We ran r2SCAN on CoMnTe [F-43m] and found that its 3d-projected local density of states at the Fermi level per eV per cobalt atom is 0.74, its 3d-projected local density of states at the Fermi level per eV per manganese atom is 0.18, its 5s-projected local density of states at the Fermi level per eV per tellurium atom is 0.024 and its 5p-projected local density of states at the Fermi level per eV per tellurium atom is 0.21.

When ScAg2Si2 [I4/mmm, #139] is calculated with r2SCAN, the 3d-projected local density of states at the Fermi level per eV per scandium atom is 0.61, the 4d-projected local density of states at the Fermi level per eV per silver atom is 0.041 and the 3p-projected local density of states at the Fermi level per eV per silicon atom is 0.18.

We ran r2SCAN on Ca2Au3 [P4/mbm, #127] and found that its 3d-projected local density of states at the Fermi level per eV per calcium atom is 0.28 and its 5d-projected local density of states at the Fermi level per eV per gold atom is 0.036.

When Cs2AgCuBr4Cl2 [I4/mmm] is calculated with r2SCAN+U+rVV10, the 4d-projected local density of states at the Fermi level per eV per silver atom is 0.16, the 3d-projected local density of states at the Fermi level per eV per copper atom is 0.11, the 4p-projected local density of states at the Fermi level per eV per bromine atom is 0.089 and the 3p-projected local density of states at the Fermi level per eV per chlorine atom is 0.11.

We ran r2SCAN on SrLa5Au6 [Cmmm, #65] and found that its 4d-projected local density of states at the Fermi level per eV per strontium atom is 0.54, its 5d-projected local density of states at the Fermi level per eV per lanthanum atom is 0.95, its 4f-projected local density of states at the Fermi level per eV per lanthanum atom is 0.14 and its 5d-projected local density of states at the Fermi level per eV per gold atom is 0.097.

We ran r2SCAN on SrPtCuAl5 [Imm2] and found that its 4d-projected local density of states at the Fermi level per eV per strontium atom is 0.27, its 5d-projected local density of states at the Fermi level per eV per platinum atom is 0.17, its 3d-projected local density of states at the Fermi level per eV per copper atom is 0.066 and its 3p-projected local density of states at the Fermi level per eV per aluminum atom is 0.24.

When Sc3IrB7 [Cmcm] is calculated with r2SCAN, the 3d-projected local density of states at the Fermi level per eV per scandium atom is 0.48, the 5d-projected local density of states at the Fermi level per eV per iridium atom is 0.36 and the 2p-projected local density of states at the Fermi level per eV per boron atom is 0.075.

We ran r2SCAN on Ca5Au2Ga [I4/mcm, #140] and found that its 3d-projected local density of states at the Fermi level per eV per calcium atom is 0.43, its 5d-projected local density of states at the Fermi level per eV per gold atom is 0.036, its 4s-projected local density of states at the Fermi level per eV per gallium atom is 0.020 and its 4p-projected local density of states at the Fermi level per eV per gallium atom is 0.75.

We ran r2SCAN on Pt5InP [P4/mmm, #123] and found that its 5d-projected local density of states at the Fermi level per eV per platinum atom is 0.16, its 5s-projected local density of states at the Fermi level per eV per indium atom is 0.049, its 5p-projected local density of states at the Fermi level per eV per indium atom is 0.12 and its 3p-projected local density of states at the Fermi level per eV per phosphorus atom is 0.085.

When Zr3Ru2Rh [P4/mmm, #123] is calculated with r2SCAN, the 4d-projected local density of states at the Fermi level per eV per zirconium atom is 0.44, the 4d-projected local density of states at the Fermi level per eV per ruthenium atom is 0.40 and the 4d-projected local density of states at the Fermi level per eV per rhodium atom is 0.53.

We ran r2SCAN on B11 TiCu and found that its 3d-projected local density of states at the Fermi level per eV per titanium atom is 0.74 and its 3d-projected local density of states at the Fermi level per eV per copper atom is 0.057.

We ran r2SCAN on Sc6Co2Zn [Immm, #71] and found that its 3d-projected local density of states at the Fermi level per eV per scandium atom is 1.06, its 3d-projected local density of states at the Fermi level per eV per cobalt atom is 0.61 and its 3d-projected local density of states at the Fermi level per eV per zinc atom is 0.025.

We ran r2SCAN on ZnGa3Al3 [P63/m, #176] and found that its 3d-projected local density of states at the Fermi level per eV per zinc atom is 0.015, its 4s-projected local density of states at the Fermi level per eV per gallium atom is 0.12, its 4p-projected local density of states at the Fermi level per eV per gallium atom is 0.25 and its 3p-projected local density of states at the Fermi level per eV per aluminum atom is 0.26.

We ran r2SCAN on Re3B [Cmcm] and found that its 5d-projected local density of states at the Fermi level per eV per rhenium atom is 0.67 and its 2p-projected local density of states at the Fermi level per eV per boron atom is 0.092.

When Hf2Ni9Al [P4/mmm, #123] is calculated with r2SCAN, the 5d-projected local density of states at the Fermi level per eV per hafnium atom is 0.085, the 3d-projected local density of states at the Fermi level per eV per nickel atom is 0.44 and the 3p-projected local density of states at the Fermi level per eV per aluminum atom is 0.069.

We ran r2SCAN on Nb3PdAg [I4mm, #107] and found that its 4d-projected local density of states at the Fermi level per eV per niobium atom is 0.69, its 4d-projected local density of states at the Fermi level per eV per palladium atom is 0.19 and its 4d-projected local density of states at the Fermi level per eV per silver atom is 0.060.

When Sc2Co3Zn [P63/mmc] is calculated with r2SCAN, the 3d-projected local density of states at the Fermi level per eV per scandium atom is 0.61, the 3d-projected local density of states at the Fermi level per eV per cobalt atom is 0.42 and the 3d-projected local density of states at the Fermi level per eV per zinc atom is 0.012.

When ZrV2B2 [I4/mmm, #139] is calculated with r2SCAN, the 4d-projected local density of states at the Fermi level per eV per zirconium atom is 0.28, the 3d-projected local density of states at the Fermi level per eV per vanadium atom is 0.72 and the 2p-projected local density of states at the Fermi level per eV per boron atom is 0.14.

We ran r2SCAN+rVV10 on Na3Ce3InS8 [R-3m, #166] and found that its 5d-projected local density of states at the Fermi level per eV per cerium atom is 0.012, its 4f-projected local density of states at the Fermi level per eV per cerium atom is 4.91, its 5s-projected local density of states at the Fermi level per eV per indium atom is 0.001, its 5p-projected local density of states at the Fermi level per eV per indium atom is 0.001 and its 3p-projected local density of states at the Fermi level per eV per sulfur atom is 0.006.

We ran r2SCAN on CaMgInGa [F-43m] and found that its 3d-projected local density of states at the Fermi level per eV per calcium atom is 0.18, its 5s-projected local density of states at the Fermi level per eV per indium atom is 0.038, its 5p-projected local density of states at the Fermi level per eV per indium atom is 0.28, its 4s-projected local density of states at the Fermi level per eV per gallium atom is 0.069 and its 4p-projected local density of states at the Fermi level per eV per gallium atom is 0.22.

When EuGdAuTe3 [P21/m, #11] is calculated with r2SCAN+rVV10, the 5d-projected local density of states at the Fermi level per eV per europium atom is 0.008, the 4f-projected local density of states at the Fermi level per eV per europium atom is 0.99, the 5d-projected local density of states at the Fermi level per eV per gadolinium atom is 0.010, the 4f-projected local density of states at the Fermi level per eV per gadolinium atom is 0.00, the 5d-projected local density of states at the Fermi level per eV per gold atom is 0.003 and the 5s-projected local density of states at the Fermi level per eV per tellurium atom is 0.00.

When YIrAl4 [Cmcm, #63] is calculated with r2SCAN, the 4d-projected local density of states at the Fermi level per eV per yttrium atom is 0.43, the 5d-projected local density of states at the Fermi level per eV per iridium atom is 0.25 and the 3p-projected local density of states at the Fermi level per eV per aluminum atom is 0.19.

We ran r2SCAN on TaVFe2 [P4/mmm, #123] and found that its 5d-projected local density of states at the Fermi level per eV per tantalum atom is 0.84, its 3d-projected local density of states at the Fermi level per eV per vanadium atom is 0.63 and its 3d-projected local density of states at the Fermi level per eV per iron atom is 0.65.

We ran r2SCAN on CuFeAlS4 [P4122, #91] and found that its 3d-projected local density of states at the Fermi level per eV per copper atom is 0.047, its 3d-projected local density of states at the Fermi level per eV per iron atom is 0.33, its 3p-projected local density of states at the Fermi level per eV per aluminum atom is 0.005 and its 3p-projected local density of states at the Fermi level per eV per sulfur atom is 0.046.

When La2AgZn4In3 [P-4m2, #115] is calculated with r2SCAN, the 5d-projected local density of states at the Fermi level per eV per lanthanum atom is 0.83, the 4f-projected local density of states at the Fermi level per eV per lanthanum atom is 0.085, the 4d-projected local density of states at the Fermi level per eV per silver atom is 0.051, the 3d-projected local density of states at the Fermi level per eV per zinc atom is 0.009, the 5s-projected local density of states at the Fermi level per eV per indium atom is 0.024 and the 5p-projected local density of states at the Fermi level per eV per indium atom is 0.34.

When CsSnI4 [Cmcm, #63] is calculated with r2SCAN+rVV10, the 5s-projected local density of states at the Fermi level per eV per tin atom is 0.39, the 5p-projected local density of states at the Fermi level per eV per tin atom is 0.082 and the 5p-projected local density of states at the Fermi level per eV per iodine atom is 0.24.

We ran r2SCAN on Y5Rh2Pd [I4/mcm, #140] and found that its 4d-projected local density of states at the Fermi level per eV per yttrium atom is 0.94, its 4d-projected local density of states at the Fermi level per eV per rhodium atom is 0.23 and its 4d-projected local density of states at the Fermi level per eV per palladium atom is 0.15.

We ran r2SCAN on FeCu3Zn4 [P4/mmm, #123] and found that its 3d-projected local density of states at the Fermi level per eV per iron atom is 0.75, its 3d-projected local density of states at the Fermi level per eV per copper atom is 0.070 and its 3d-projected local density of states at the Fermi level per eV per zinc atom is 0.008.

When Sc4InSnN2 [P-6m2, #187] is calculated with r2SCAN, the 3d-projected local density of states at the Fermi level per eV per scandium atom is 0.72, the 5s-projected local density of states at the Fermi level per eV per indium atom is 0.040, the 5p-projected local density of states at the Fermi level per eV per indium atom is 0.28, the 5s-projected local density of states at the Fermi level per eV per tin atom is 0.019, the 5p-projected local density of states at the Fermi level per eV per tin atom is 0.15 and the 2p-projected local density of states at the Fermi level per eV per nitrogen atom is 0.028.

When Rb2U2HfTe6 [C2/m, #12] is calculated with r2SCAN+rVV10, the 6d-projected local density of states at the Fermi level per eV per uranium atom is 0.048, the 5f-projected local density of states at the Fermi level per eV per uranium atom is 0.13, the 5d-projected local density of states at the Fermi level per eV per hafnium atom is 0.064, the 5s-projected local density of states at the Fermi level per eV per tellurium atom is 0.00 and the 5p-projected local density of states at the Fermi level per eV per tellurium atom is 0.014.

When Dy2AlGe2 [P4/mbm, #127] is calculated with r2SCAN, the 5d-projected local density of states at the Fermi level per eV per dysprosium atom is 0.41, the 3p-projected local density of states at the Fermi level per eV per aluminum atom is 0.11, the 4s-projected local density of states at the Fermi level per eV per germanium atom is 0.040 and the 4p-projected local density of states at the Fermi level per eV per germanium atom is 0.17.

When Zr3Pd2Pt [P21/m] is calculated with r2SCAN, the 4d-projected local density of states at the Fermi level per eV per zirconium atom is 0.94, the 4d-projected local density of states at the Fermi level per eV per palladium atom is 0.16 and the 5d-projected local density of states at the Fermi level per eV per platinum atom is 0.14.